First-principles data

formula & symmetry & case & method & remark & result \\
\hline
LiICl2 & P6_3/mmc & - & HSE06 & - & mass per unit volume 3.085 g cm⁻³; average nearest-neighbor distance 2.582 Å; lattice parameter along the a axis 4.090 Å; unit-cell edge length c 15.22 Å; mean distance d_avg of the 6 nearest atoms from the Li site 2.673 Å \\
Pb2S3 & P21/c & at 2 GPa & PBEsol & - & mean atomic volume 25 Å³ per atom \\
Pd9NiSb2 & P4/mmm & - & r2SCAN & - & calculated band-gap energy 0.0 eV \\
cubic Laves phase LaAl2 & Fd-3m & - & HISS & - & mean atomic volume 23 Å³ per atom \\
TlGaSSe & P6_3mc & - & HSE06+D3(BJ) & - & calculated minimum direct band gap 0.856 eV \\
IrPd & I41/amd & - & PBEsol & - & min. optical phonon freq. at Γ (imag. as negative) 140.0 cm⁻¹ \\
Ti2Mn2Ir2GaSi & C222 & 120° spin-spiral state & PBEsol & - & electronic DOS in a window of about ±0.4 eV centered on the Fermi energy 0.830 states/eV per atom; maximum local spin moment 0.000 μB; energy relative to the solution from a ferromagnetic initial guess 7.326 meV per Mn atom \\
Pb4SnSe2Te3 & R3m & pressure: 1 GPa & HSE06 & - & relative volume change -2.046 % \\
HfGaIr2 & Fm-3m & - & r²SCAN+rVV10 & - & calculated band-gap energy 0.0 eV \\
Fe2Co5 & Immm & - & PBEsol & - & formation energy from the elements 0.0 eV/atom \\
Sc2BiS & R-3m & - & MACE-MPA-0 (machine-learned potential) & - & mean atomic volume 22 Å³ per atom \\
TaMo3 & Immm & - & r²SCAN+SOC & doubtful: it includes the strain energy of another functional's geometry & formation energy from the elements -0.1 eV/atom \\